First-principles data

DFT-r2SCAN gives Bi2Ba2O7 in C2/m ((010) in-plane biaxial strain of -2.4%) an average volume per atom of 21.3 Å^3/atom.